Computed values

According to r²SCAN-D4//ωB97X-D3(BJ), TaF5 + GeH3 → TaF4 + GeH3F (abstraction, gas phase) (remark: the same calculation in ωB97M-V missed its lab check on transition metals' reaction enthalpies; strong spin-orbit coupling is left out) has a molar reaction enthalpy ΔrH at T = 298 K of 64.0 kJ/mol. According to ωB97M-V/C-PCM//B3LYP-D4, wet cleavage of the Si-O bond of Si(C6H5)(OH)2-OSiH3 by water, no added acid or base (cluster model of a low-k film or silane monolayer) (model with 3 extra explicit waters, reacting associatively in pure water) (remark: this method missed its lab check; in ωB97M-V/SMD it lies below a neighboring minimum, so is no barrier from that side) has a ΔG(isolated reactants → TS3) at 25 °C with Si-O bond breaking and H transfer in TS3 of 87.5 kJ/mol. At the HSE06 hybrid DFT level, substitutional Au on the Hf site (Au_Hf) in ordered Hf0.5Zr0.5O2 [P21, #4] (chemically ordered alloy, elemental reservoirs (Δμi = 0 for all species)) (remark: a hybrid suits this metal reservoir poorly; not checked against measurements) shows a formation energy (charge -3, Fermi level at VBM) of 20.91 eV. According to DD-RSH-CAM, substitutional Bi on the Mg site (Bi_Mg) in rutile magnesium fluoride (remark: spin-orbit coupling matters here, and is left out; a charge may not be stable; the host's gap may be too wide) has an ε(2-/-) − Ev of 12.16 eV, an Ec − ε(2-/-) of 2.06 eV, an ε(3-/2-) − Ev of 12.37 eV and an Ec − ε(3-/2-) of 1.84 eV. According to r²SCAN on HSE06 geometries, substitutional Pt on the Ti site (Pt_Ti) in rutile titanium dioxide [P42/mnm, #136] (charge +2, spin 1, about C1 symmetry, nucleus: Pt with 6 O at 1.91 to 1.97 Å, part of the defect, 1.91 Å from the atom with the most spin) has a net spin within the atom's Voronoi cell of 0.515 electrons. According to optB88-vdW//rev-vdW-DF2, the reaction Rh(EtCp)(chd)* → Rh(cyclo[CH2CHCHCHCHCH])(EtCp)* + H* on Rh(211) precovered with 7.9 NH per nm² (1.78 nm² cell, chd: 1,3-cyclohexadiene) (remark: the same calculation in rev-vdW-DF2 missed its lab check on clean surfaces' barriers; it binds differently on the clean surface) has a transition-state destabilisation relative to the clean surface, both energies referenced to the gas (positive = less stable) of 3.29 eV. At the DD-r²SCAN level, a Zn–vacancy defect pair (Zn_Ga–V_P) in gallium phosphide (most favourable atomic arrangement for each defect charge) (remark: not checked against measurements) shows a defect relaxation volume for q = 0 of -8.5 Å³, a minimum dE_f/dε over defect orientations for biaxial tensile strain in the (001) plane, charge state 0 of 32 meV/%, an upper bound over defect orientations of the formation energy change per unit tensile biaxial strain in the (001) plane, defect charge 0 of 100 meV/%, a dE_f/dε for uniaxial stress ∥ [110] (ε > 0 in tension, q = 0, min. over orientations) of 5 meV/% and a strain derivative of the defect formation energy for uniaxial stress along [110] (tensile strain positive), charge state 0, maximum over defect orientations of 93 meV/%. According to r2SCAN meta-GGA, an extra Cl atom in amorphous W4N (mean over cells, without zero-point energy) (remark: not checked against measurements; an unconverged hop may be higher; for H in metallic glasses such barriers are mostly above the measured ones; a learned potential made the glass) has a per-atom permeation barrier relative to gaseous Cl2 of 3.94 eV. At the RPBE level, in-plane Ti diffusion in the Σ5 (210)/[001] symmetric tilt GB of BCC W (remark: the same calculation in r2SCAN missed its lab check; may depend on the cell's width) shows a minimum activation energy over directions, referenced to bulk diffusion of -2.02 eV and an activation enthalpy of s·δ·Dgb relative to volume diffusion, lowest-energy direction of -2.08 eV. According to B3LYP-D4/C-PCM, the third transition state of the Ge-O cleavage reaction in the aqueous etching of GeO2 by H3PO4 (modeled with the Ge(OH)3-OGe(OH)3 cluster) (4 further explicit waters, etchant at 1 mol/L, associative path; at this point: Ge-O breaks) has an interatomic distance r(Ge-O) for the bond to the departing group of 2.610 angstrom and an unsigned wavenumber of the imaginary mode of 42 cm-1. According to r2SCAN meta-GGA, diffusion of the pair of substitutional Ti and a vacancy on Al sites along the Σ3 (112)[1-10] symmetric tilt grain boundary in L12 Al3Sc (remark: not checked against measurements) has an activation energy for migration along [1-10] of 2.48 eV and an activation energy for migration along [11-1] of 2.31 eV. At the r2SCAN meta-GGA level, a Zn atom (bonded to 4 O; 3.84 Å from the defect) at an O vacancy holding one H (charge -1; as H on metal; the missing O was bonded to 1 Ga and 2 Zn; nearest metals Zn at 1.3 Å, Zn at 2.0 Å, Ga at 2.7 Å, Ga at 3.2 Å and Ga at 3.4 Å) in gallium zinc oxide (amorphous, 1 Ga per 2 Zn) (remark: such values missed their lab check; a learned potential made the glass; metals trap two of the electrons, and in HSE06 such forms are almost never as stable as charge +1) shows a ⁶⁷Zn quadrupole coupling constant (C_Q) of 26.6 MHz and a η (EFG) of 0.38. According to r2SCAN meta-GGA, an In atom (bonded to 6 O; 2.65 Å from the defect) at interstitial H (charge -1; as H on metal; nearest metals In at 1.9 Å, In at 2.0 Å, In at 2.7 Å, In at 2.9 Å and In at 3.5 Å) in a-In–Ga–Zn–O with cation ratio In:Ga:Zn = 4:1:1 (remark: such values missed their lab check, which had only other elements; a learned potential made the glass; usually not the lowest form at this charge) has a ¹¹⁵In quadrupolar coupling constant C_Q of 92 MHz and a η (EFG) of 0.62. At the DD-RSH-CAM level, Ni at an interstitial site (Ni_i) in silicon carbodiimide nitride [Aea2, #41] (remark: this charge state isn't settled) shows a nearest-neighbour distance dNN of Ni (neighbour: N), charge +4 of 2.09 angstrom, a nearest-neighbour distance dNN of Ni (neighbour: N), charge +2 of 2.10 angstrom, a nearest-neighbour distance dNN of Ni (neighbour: N), charge +1 of 2.15 angstrom, a nearest-neighbour distance dNN of Ni (neighbour: C), charge -1 of 1.83 angstrom and a nearest-neighbour distance dNN of Ni (neighbour: N), charge -3 of 1.92 angstrom. At the PBEsol on HSE06 geometries level, a Mg–Cu defect pair (Mg_Al–Cu_i) in corundum (alumina) (charge -1, spin 1/2, about C3 symmetry, nucleus: O with 3 Al at 1.79 to 1.88 Å and 1 Cu at 2.14 Å, 2.38 Å from the atom with the most spin, mean of 3 alike) (remark: this charge is never the stable one; the sign means little, as η is near 1) shows a ¹⁷O quadrupolar coupling constant CQ of 1.43 MHz. According to RPBE, Mo_Si at the coherent C54-TiSi2(001)/O-terminated SiO2(0001) (α-quartz) interface (interfacial area of 0.59 nm² per solute, 1:1 surface-cell matching, rotated 0.1°, strains of -2.9% and -3.4% applied to SiO2, a the shortest and c the longest lattice axis) (remark: the same calculation in r2SCAN missed its lab check; an idealized interface, with no sites tried inside the SiO2; the conductor would break within itself first; the fracture surfaces are metastable; the bare oxygen-rich face may have a lower form) has a Rice-Wang change in cleavage work per impurity atom (negative when embrittling), impurity left on the TiSi2 side of the cleaved interface of -0.03 eV. According to PBEsol on rescaled r²SCAN geometries, one fluorine atom introduced into the amorphous Cu50Ta50 structure (in one cell, at the highest saddle of the easiest endless path, with nearby atoms Ta 2.12, Ta 2.17, Cu 2.27, Cu 2.32, Ta 2.34, Ta 2.66, Ta 2.72 Å away, without zero-point energy) (remark: not checked against measurements; for H in metallic glasses such barriers are mostly above the measured ones; a learned potential made the glass) has a per-atom permeation barrier relative to gaseous F2 of -0.80 eV and a diffusion energy barrier of 1.52 eV. According to r²SCAN+rVV10, the reaction Ge-Se + NH3 → Ge-NH2 + H-Se of one molecule with one Ge-Se bond in GeSe2 glass (precursor state, intact molecule beside a representative 2.35 Å bond in a 107° Ge–Se–Ge bridge, target Ge bound to 4 Se, departing Se to 2 Ge) (remark: a learned potential made the glass) has a Ge(attacked)–Se(leaving) distance of 2.35 angstrom, a d(Ge–N) between the attacked atom and the N from the molecule of 4.44 angstrom, a distance between the attacking molecule's nitrogen and the transferring hydrogen of 1.02 angstrom and a distance between the leaving Se and the transferred H of 5.49 angstrom. At the r2SCAN meta-GGA level, hcp Ru (11-22)[1-100] symmetric tilt grain boundary containing Zr (replacing the least crowded ruthenium atom, one solute atom for every 0.95 nm²) (remark: this method missed its lab check) shows a solute segregation energy, referenced to a substitutional site in bulk Ru (negative values favour segregation) of -0.58 eV. According to harmonic transition-state theory on RPBE//rev-vdW-DF2, conversion of the ring species cyclo[CCHCHCHCH]* to cyclo[CCCHCHCH]* with release of H* onto Ir(100) has a log10 of the rate constant of the forward reaction in s⁻¹ at 200 °C of 8.4, a log10 of the rate constant of the forward reaction in s⁻¹ at 300 °C of 9.3, a log10 of the rate constant of the forward reaction in s⁻¹ at 400 °C of 9.9 and a log10(k_rev/s⁻¹) at 300 °C, per site at unit coverages of 7.5. According to r2SCAN meta-GGA, an In atom (with a share of the trapped electrons; neighbours O at 2.10, 2.42, 2.48, 2.49 and 2.56 Å; nearest metal Zn at 2.52 Å; 2.66 Å from the defect) at interstitial H (charge -1; as a hydroxyl; nearest metals Zn at 2.3 Å, Zn at 2.6 Å, In at 2.7 Å, In at 2.9 Å and In at 2.9 Å) in a-In–Ga–Zn–O with cation ratio In:Ga:Zn = 5:1:6 (remark: such values missed their lab check, which had only other elements; a learned potential made the glass; it may ionize in a larger cell; metals trap two of the electrons, and in HSE06 such forms are almost never as stable as charge +1; includes a lasting rearrangement of the glass) has a ¹¹⁵In quadrupolar coupling constant C_Q of -528 MHz and a η (EFG) of 0.21. According to r²SCAN+rVV10, the removal of one surface atom as SiCl4(g) on reconstructed clean β-Si3N4(0001) surface after adsorption of 9.3 Cl/nm² (surface unit cell of 1.50 nm²) (remark: not checked against measurements; a rebuilt layer, which a real surface needn't reach; an upper bound) has a removal energy at the easiest site found, with any ligands taken from the surface of 1.67 eV. According to TASK, interstitial H near the interface of HfO2/SiO2 on Si(001) (1.3 Å into the amorphous SiO2 from interface 1, the upper (001) face of Si against SiO2, bonded to 1 Si at charge +1, bonded to 1 Si at charge -1) (remark: one site in one model; one charge is only metastable; its rebonding leaves an atom further out short of a bond; the same calculation in HSE06 missed its lab check) has a defect level (0/-1) above EV of silicon of -0.02 eV. According to rev-vdW-DF2//r²SCAN+rVV10, the reaction Ni* + 2 HCl(g) + 2 CO(g) → Ni vacancy holding 2 H + NiCl2(CO)2(g) at a top Ni atom (originally bonded to 5 O) on adsorbate-free NiO(100) (surface unit cell of 1.38 nm²) (remark: not checked against measurements) has an overall reaction energy per atom removed of -2.12 eV. At the BEEF-vdW on rev-vdW-DF2 geometries level, an ordered monolayer of the thiol C6H6S (R-SH → RS* + H*, R = phenyl, H* on a surface anion) on uncoated RuO2(110) substrate (remark: not checked against measurements; r2SCAN+rVV10's magnetism here may be an artefact; a small difference, which magnifies errors; at one density or more, without spin, though the layer may be magnetic) shows a reaction energy per additional molecule as coverage goes from 2.55 to 3.40 nm⁻² (negative if favourable) of -0.7 eV and a reaction energy per additional molecule as coverage goes from 3.40 to 5.10 nm⁻² (negative if favourable) of -0.4 eV. According to r2SCAN meta-GGA, an In atom (bonded to 6 O; to 7 O without the defect; 3.67 Å from the defect) at interstitial H (charge -1; as H on metal; nearest metals Ga at 1.6 Å, Zn at 2.6 Å, Ga at 2.8 Å, Zn at 2.9 Å and In at 3.0 Å) in a-In–Ga–Zn–O with cation ratio In:Ga:Zn = 1:2:1 (remark: not checked against measurements; a learned potential made the glass; usually not the lowest form at this charge; includes a lasting rearrangement of the glass; without the cell's charged background, about 0.2 eV higher per unit of positive charge; with the core hole its sign may differ) has an initial-state ΔBE(In 1s) vs. the In mean in the defect-free film of -0.16 eV and an initial-state In 1s core-level shift (CLS) from the same atom's binding energy in the pristine structure of -0.10 eV. At the HSE06 ΔSCF on r²SCAN+rVV10 geometries level, an Al atom (in CH3AlCl; bonded to C and Cl, and to Ge of the surface) of reacted AlMe2Cl (split into CH3AlCl (on Ge and Si) and CH3 (on Si)) on pristine Si0.5Ge0.5(100) with buckled dimers in a p(2×2) arrangement (adsorbed at a surface density of 0.82 × 10¹⁴ per cm²) (remark: not checked against measurements; one random arrangement of the alloy; other products may be lower) shows an Al 2p3/2 core-level shift with respect to Al bound to 2 C and Cl in gaseous dimethylaluminum chloride of -1.18 eV. At the r²SCAN ΔSCF level, Nb on Hf's site next to interstitial H in monoclinic HfO2 [P21/c] (charge 0, atom: O with 1 Nb at 1.96 Å and 2 Hf at 2.09 to 2.18 Å, 2.0 Å from the defect) (remark: such values missed their lab check) shows an oxygen 1s core-electron binding energy minus its value at the same site in the defect-free lattice of 0.28 eV, an O 1s BE shift referenced to the mean over O sites in the pristine host of 0.03 eV, an initial-state component of the oxygen 1s XPS chemical shift, referenced to the same crystallographic site in the defect-free host of 0.51 eV and a screening contribution to the O 1s binding-energy shift with respect to the corresponding site in the pristine crystal of -0.23 eV. At the RPBE//rev-vdW-DF2 level, SiH3N(CH3)2 adsorbed on Ni-terminated δ-Ni2Si(100) (axes b < a < c) precovered with 22.9 Ni per nm² (1.05 nm² surface supercell) (remark: the same calculation in rev-vdW-DF2 missed its lab check on clean surfaces; a pose with a barely broken bond is lower; an adsorbed state may be short-lived; it may split as it lands) shows an E_ads (negative if bound) of -0.86 eV. According to ωB97M-V/SMD//B3LYP-D4, Zr–N bond cleavage in Zr(OH)3-NH2 (a cluster model of an oxidized zirconium nitride surface) by H3PO4 in aqueous solution (alternative path (not the lowest found) with the incoming ligand adding to the metal first, 3 extra explicit waters, 1 M etchant) (remark: this method missed its lab check; the metal has fewer neighbors than in many solids, so may react far more easily than its film; the metal may hold too few waters; ωB97M-V's barriers on metals are below measured ones) has a Δ‡G at 25 °C (greatest increase from the reactants or any preceding local minimum) of 58.4 kJ/mol. According to DFT-LDA, layered hexagonal (held flat) Zn0.67Mg0.33O with Ca on 4.17% of the cation sites (stress-free, one quasi-random Zn30Mg16Ca2O48 cell) (remark: not checked against measurements) has an a of 3.427 angstrom and a c-axis length of 4.314 angstrom. At the r²SCAN+rVV10 on rev-vdW-DF2 geometries level, an ordered monolayer of the phosphonic acid C11H23O3P (R-PO(OH)2 → RPO3H* + ½ H2, R = undec-10-enyl) on pristine (100) facet of Cu (surface density 4.51 molecules per nm², 2 in each cell) (remark: not checked against measurements) shows a per-molecule reaction energy ΔEr (from the uncoated surface and gaseous reactant, ΔEr < 0 favorable) of -2.88 eV and a work function of the surface without the monolayer of 4.65 eV.